Simulation summary

At the rev-vdW-DF2 level, Co(PF2)* → Co* + PF2* on the Al/Co-terminated (110) surface of CoAl shows a Co–F distance in the transition state, breaking bond of 2.87 Å, a magnitude of the imaginary frequency at the transition state in the rigid-slab approximation of 58 1/cm, a net atomic Bader charges summed over the adsorbate in the transition state of -0.81 e and a zero-point vibrational energy correction to the forward reaction barrier of 0.00 eV.
According to r²SCAN-D4//ωB97X-D3(BJ), the ionizing electron–Rh(SiH3)(CO) collision producing Rh(SiH3) + CO⁺ + 2e in the gas phase (remark: not checked against measurements) has a thermochemical threshold at 0 K of 16.36 eV.
According to PBE0-D3(BJ), the gas-phase reaction Ta(NEt2)5 → Ta(NHEt)(NEt2)4 + C2H4 has an imaginary frequency of the transition state (absolute value) of 841 1/cm, a d(C-H) of the breaking bond in the transition state of 1.724 Å, a d(N-C) of the breaking bond in the transition state of 1.558 Å and a N···H separation in the TS structure for the nascent bond of 1.130 Å.
At the ωB97M-V/SMD//B3LYP-D4 level, the aqueous cleavage of the Si-N bond of Si(NH2)2-NH in the ring Si(NH2)2NH(SiH2NH) (a cluster model of silicon nitride) by water (helped by H3PO4) (3 further explicit waters, etchant at 1 mol/L, associative path) (remark: this method missed its lab check; probably overstates the barrier, as another protonated group would leave first; another path, with a much lower barrier, may be taken instead; ωB97M-V's Si-N barriers are far below those from measured etch rates) shows a free energy of activation ΔG_act (25 °C, max. rise from reactants or any prior minimum) of 85.6 kJ/mol and a log10 of the Eyring rate constant per bond (s⁻¹) at 25 °C and 1 M etchant of -2.2.
According to transition-state theory on optB88-vdW//r²SCAN+rVV10, the reaction [C2H3O2]* + TiCl4 → Cl* + [C2H3O2]TiCl3* at a full inhibitor layer of acetic acid (bound by AcOH → C2H3O2* + ½ H2; 7.6 per nm²) on clean Ru(0001) (lateral cell area 1.57 nm², under 10 Pa of gas) (remark: not checked against measurements; with estimated vibrations) has a log10 of the fraction of impinging molecules that react at 250 °C of -17.1.
At the scalar-relativistic ωB97M-V level, an isolated neutral C–Ru atom pair (most stable electronic state found within the spin-unrestricted approach) (remark: unlike r2SCAN's) shows a number of excess majority-spin electrons at a distance of 0.15 Å of 0.00.
At the scalar-relativistic Hartree-Fock level, an isolated neutral W–Tl atom pair (lowest electronic state found, head-on collision, vs. center-of-mass energy) (remark: not checked against measurements) shows a turning-point distance for a collision energy of 300 eV of 1.030 Å, a turning-point distance for a collision energy of 1000 eV of 0.783 Å and a turning-point distance for a collision energy of 3000 eV of 0.590 Å.
According to transition-state theory on rev-vdW-DF2//r²SCAN+rVV10, the reaction toluidine → toluidine* (which only swaps a proton with the surface; toluidine = p-toluidine) on a-HfO2 with an OH site density of 6.7 sites/nm² (lateral cell area 1.19 nm², under 10 Pa of gas) (remark: this method missed its lab check on sticking probabilities; one patch of a glass that a learned potential made; other bonds change too; the step only swaps a proton, and leaves the molecule whole) has a log10 of the backward rate constant (s⁻¹) at 250 °C of 2.1.
At the r²SCAN+rVV10 level, the reaction Si (adatom) + In (top layer) → Si (top layer) + In (adatom) (an adatom's exchange into the top layer) on clean InP(110) (1.47 nm² cell) (remark: not checked against measurements) shows an energy of reaction of -1.24 eV.
At the r²SCAN+rVV10//rev-vdW-DF2 level, an adlayer of MoCp on Mo(111) (1.2 nm² surface supercell) (remark: not checked against measurements; a forced packing, past saturation) shows an adlayer formation energy per adsorbate at 4.2/nm², with bulk Mo, gaseous CH4 and gaseous H2 as reference states of 4.88 eV and an adlayer formation energy per adsorbate at 5.8/nm², with bulk Mo, gaseous CH4 and gaseous H2 as reference states of 5.89 eV.
According to r²SCAN+rVV10, polar Pca2₁ HfO2 containing Ba on 6.25% of cation sites together with compensating O-site vacancies on 3.12% of O sites ((001) layer strained biaxially by 0%, random alloy modelled by a single Hf30Ba2O62 SQS, no domain walls, long axis as 1 and polarization direction as 3, fluorite taken as the nonpolar reference) (remark: not checked against measurements) has a stress-form piezoelectric constant (e33) of -1.48 C/m2, a stress-form piezoelectric constant (e31) of -1.58 C/m2, a stress-form piezoelectric constant (e32) of -1.79 C/m2, a stress-form piezoelectric constant (e15) of -0.32 C/m2 and a stress-form piezoelectric constant (e24) of 0.44 C/m2.
According to LAK on r²SCAN geometries, an H atom (neighbours Ga at 1.64 Å (which has 3 O), Zn at 1.75 Å (3 O); nearest O at 2.87 and 2.92 Å) at an O vacancy holding one H (charge 0; as H on metal; the missing O was bonded to 1 In, 1 Ga and 1 Zn; nearest metals Zn at 1.7 Å, Ga at 1.9 Å, In at 2.8 Å, Ga at 3.2 Å and Zn at 3.7 Å) in InGaZnO4 (amorphous, low density, 4.75 g/cm³) (remark: a learned potential made the glass; it may ionize in a larger cell; this form is never the stable one in HSE06) has a s-projected atomic spin population (PAW sphere) of 0.006 electrons.
At the r²SCAN on r²SCAN+rVV10 geometries level, a surface N atom (bonded to 2 Si, and to Hf of the adsorbate; 0.4 Å below the adsorbate-free surface's top heavy atom; one of 3 alike) beside the adsorbed product of the step HfCl4 → HfCl3* + Cl* on clean (0001) surface of β-Si3N4 (adsorbed at a surface density of 0.67 × 10¹⁴ per cm²) (remark: the surface is metastable, as it has a lower form; the product may have lower forms) shows a Q_Bader of N (ground state) of -2.09 e, a final-state Bader charge of N, including the core-hole charge of -1.62 e and a range of initial-state N 1s core-level shifts among like atoms (max − min) of 0.06 eV.
At the transition-state theory on r²SCAN+rVV10 level, HfI4 adsorbed on a full inhibitor layer of acetylacetone (enol) (bound by Hacac → C5H7O2* + ½ H2; 2.7 per nm²) on clean Cu(111) (lateral cell area 1.48 nm², under 10 Pa of gas) (remark: not checked against measurements; it binds more strongly between the inhibitors; with estimated vibrations) shows a lg θ_eq for molecular adsorption at 250 °C, with no reactions considered of -10.0.
According to optB88-vdW//rev-vdW-DF2, the reaction Rh(CH2CCH2)* → Rh* + CH2CCH2* on Si-terminated MnP-type RhSi(011) (axes b < a < c) (remark: this method puts whole depositions too far uphill) has a reaction energy E_rxn, non-interacting separate adsorbates of 0.48 eV.
At the scalar-relativistic MP2 level, an isolated neutral Xe–Os atom pair (lowest potential curve found, separated-atom asymptote set to zero) (remark: not checked against measurements; lacks spin-orbit coupling, which matters here; less sure, as one determinant describes the pair poorly) shows an interaction energy ΔE_int at 2.2 Å of 2.381 eV.
According to rev-vdW-DF2, Rh(cyclo[CCH2CH2CHCHCH2CH2CH])* on Rh(211) has a nearest-neighbour distance from adsorbate Rh to surface Rh of 2.62 Å, a shortest adsorbate-to-substrate C–Rh bond distance of 2.01 Å, a length of the longest Rh-C bond within the adsorbed species of 2.18 Å and a largest C-C bond length inside the adsorbate of 1.55 Å.
According to r²SCAN+rVV10//rev-vdW-DF2, IrH(PF3)3 adsorbed on Ir(111) with a precoverage of 5.6 CO nm⁻² (1.61 nm² surface supercell) (remark: the same calculation in rev-vdW-DF2 missed its lab check on clean surfaces) has an E_form using solid Ir and HF, PH3 and H2 gases as references of -9.14 eV and a ΔE_ads relative to the clean surface (positive = weaker adsorption) of 0.46 eV.
At the one-shot HSE06 on r²SCAN+rVV10 orbitals and geometries level, a Pca2_1 ZrO2 (001) slab in vacuum (6 cation layers) (slab at -3% equibiaxial strain, polar axis along [001], coverage of 1 OH⁻ (positive face) and 1 H⁺ (negative face) per 25 Å²) (remark: not checked against measurements; rough, as the bare film leaves this phase) shows a ΔE_rxn per pair of charges added to the faces (clean-slab reference, H2O consumed, exothermic if negative) of -0.088 eV.
At the DFT (LDA) level, a bilayer of MoSSe (S-Mo-Se from the bottom) midway between AbA BaB and AbA CbC stacking (atomic planes listed from the bottom, A/B/C for anions and a/b/c for cations) (remark: not checked against measurements) shows a ΔE relative to AbA BaB stacking of 29.67 meV per unit cell, a vdW gap d_vdW (atomic plane to atomic plane) of 3.149 Å and an electrostatic potential of the top vacuum region relative to the bottom one of 1319.2 mV.
At the r²SCAN-D4/SMD//B3LYP-D4 level, the aqueous oxidation of the Ge-Ge bond of Ge(GeH3)(SiH3)(OH)-GeH3 (a cluster model of SiGe) by peracetic acid (3 additional explicit water molecules, 1 M etchant, single-step oxidation) (remark: this method missed its lab check; B3LYP-D4 and ωB97M-V disagree, so the saddle may be misplaced; ωB97M-V's barriers for Ge and SiGe are far above those from measured etch rates) shows a free energy of activation ΔG_act (25 °C, max. rise from reactants or any prior minimum) of 74.0 kJ/mol and a log10 of the Eyring rate constant per bond (s⁻¹) at 25 °C and 1 M etchant of -0.2.
At the DD-RSH-CAM level, the H_Te defect in alpha-As2Te3 (Wyckoff position 4i, 3-fold coordinated by As, average bond length 2.80 Å) (remark: a lower state may be missing; spin-orbit coupling matters here, and is left out; a charge may not be stable; this method missed its lab check) shows a transition level (+/−) above E_v of 0.56 eV and a transition level (+/−) below E_c of 0.05 eV.
At the DFT-HSE06 level, the Ru_C defect in diamond (C) (lowest formation energy configuration for each q) shows a (0/-1) charge transition level above the VBM at -1.5% hydrostatic volume change of 4.958 eV, a (0/-1) charge transition level above the VBM at +1.5% hydrostatic volume change of 4.900 eV, an E_v-referenced 0/-1 charge-state transition energy at -2% biaxial strain in the (001) plane, most favourable orientation of 4.818 eV, an E_v-referenced 0/-1 charge-state transition energy at +2% biaxial strain in the (001) plane, most favourable orientation of 4.552 eV, a Fermi level above E_V at which the stable charge state changes between 0 and -1, for the lowest-energy defect orientation at -1% strain under uniaxial stress along [110] of 4.863 eV and a Fermi level above E_V at which the stable charge state changes between 0 and -1, for the lowest-energy defect orientation at +1% strain under uniaxial stress along [110] of 4.810 eV.
According to DFT-HSE06, Ir on In's site in zinc-blende InP (F-43m) (net spin 1 μB at charge +1 and 2 μB at charge 0) (remark: the spin is unsure; such values missed their lab check) has a Franck–Condon energy E_FC in final charge state +1, from the ground-state geometry of initial charge state 0 of 0.18 eV, a Huang–Rhys factor in charge state +1, starting from the geometry of charge state 0 of 12, an effective vibrational quantum ħΩ at charge +1 along the generalized coordinate Q between charge states +1 and 0 of 14 meV, a Franck–Condon energy E_FC in final charge state 0, from the ground-state geometry of initial charge state +1 of 0.18 eV, a Huang–Rhys factor in charge state 0, starting from the geometry of charge state +1 of 12 and an effective vibrational quantum ħΩ at charge 0 along the generalized coordinate Q between charge states +1 and 0 of 14 meV.
At the B2GP-PLYP-D3(BJ)//ωB97X-D3(BJ) level, the gas-phase dissociative ionization e⁻ + MoOClBr → MoOCl + Br⁺ + 2 e⁻ (remark: not checked against measurements) shows a thermochemical threshold at 0 K of 15.55 eV.
At the r²SCAN-D4//ωB97X-D3(BJ) level, the fragmentation of gaseous AlF(NH2) into AlF and NH2⁻ upon electron capture (remark: not checked against measurements) shows a thermochemical threshold at 0 K of 1.99 eV.
According to DFT (LDA), polar Pca2₁ Hf0.5Zr0.5O2 containing Y on 12.5% of cation sites together with compensating O-site vacancies on 3.12% of O sites (0 GPa, Hf14Zr14Y4O62 quasirandom supercell, single configuration, single domain, 1-axis on the long axis, 3-axis on the polarization vector as defined from cubic fluorite) (remark: not checked against measurements) has a stiffness coefficient C44 of 68 GPa, a stiffness coefficient C55 of 67 GPa and a stiffness coefficient C66 of 96 GPa.
At the HSE06 (relaxed in HSE06) level, a molecule of O2 occupying an interstice in an amorphous oxide of In and Ga in the atomic ratio 1:2 (void-adjacent site where it sits as triplet O2 in charge state 0, neither O bonded to a metal) (remark: a learned potential made the glass; not checked against measurements, and a related check on crystals missed; one site in one model) shows an acceptor level (0/−) below E_c of 1.17 eV.
According to PBE0-D3(BJ)//ωB97X-D3(BJ), the gas-phase dissociative ionization e⁻ + IrMeF → IrMe + F⁺ + 2 e⁻ (remark: not checked against measurements; a ground state's spin is unsure) has a thermochemical threshold at 0 K of 21.46 eV.
At the r²SCAN ΔSCF on HSE06 geometries level, an O atom (bonded to 2 Si at 1.59 Å with an angle of 167°; 5.8 Å into the amorphous SiO2 from the interface) in a stack of SiO2/Si(001) stack compressed biaxially by 1.5% (remark: atoms' shifts narrowly missed their lab check; one small model of the interface) shows an E_B − ⟨E_B⟩ for O 1s (average taken inside the amorphous SiO2) of -0.08 eV.
According to DFT-r2SCAN, an O vacancy (charge +1; the missing O was bonded to 3 In; nearest metals In at 2.0 Å, In at 2.1 Å, In at 2.5 Å, Ga at 3.4 Å and In at 3.4 Å) in indium gallium oxide (amorphous, 1 In per 1 Ga) (remark: not checked against measurements; a learned potential made the glass; this form is never the stable one in HSE06) has an In, Ga and H hyperfine-induced ESR width (SD of the full spectrum about its centre) of 410.1 mT, an overall ESR hyperfine broadening from In, Ga and H nuclei (standard deviation σ, single dominant nucleus excluded) of 53.6 mT and a spin participation number divided by the number of atoms in the cell (N ≈ 180) of 0.038.
At the r²SCAN-D4//ωB97X-D3(BJ) level, the removal of one chlorine atom from an isolated BCl(NH2)2 molecule to leave B(NH2)2 (remark: not checked against measurements) shows an energy required to break the bond at T = 0 K of 5.16 eV.